BaSrLaTaO₆ (space group #8) was studied in SevenNet-0 (machine-learned potential) (remark: doubtful: the cell and its end members may not have kept one structure), where its energy of mixing from Ba2LaTaO6 and Sr2LaTaO6 in the C2/m structure equals 6.051 meV/atom.